{"formula": "orthorhombic Ca2Ni3 intermetallic", "sg": "Immm", "xc": "DFT-r2SCAN", "resistivity times mean free path along worst axis [×10⁻¹⁶ Ω m²]": 31.2}